Calculated properties

Oxygen vacancies in cassiterite (SnO2) (in the q = +2 charge state) was studied in r²SCAN (remark: a lower structure may have been missed; this charge state may not be the stable one), where its distance of the 3 nearest-neighbour Sn atoms from the vacant lattice site equals 2.30 angstrom and its distance from the vacancy to the nearest O atom equals 2.46 angstrom.